compound & symmetry & case & theory & remark & result \\
\hline
LiIBr2 & P6_3/mmc, no. 194 & +2% uniaxial strain along [1-100] & revPBE0 & - & computed bandgap 2.57 eV \\
MgAg2SnS4 & I-42m & - & vdW-DF3-opt1 & - & electron effective mass m* 0.11 m₀ \\
Mg$_{3}$ZnO$_{4}$ & Pm$\bar{3}$m & ε_[111] = -4.5%, uniaxial & WC & - & E(ε) − E(0) 18.60 meV atom⁻¹; uniaxial tensile stress (negative in compression) -13.38 GPa \\
Sr$_{2}$GaNbO$_{6}$ & I4/m & - & PBEsol & doubtful & electron effective mass m* 1.56 m₀ \\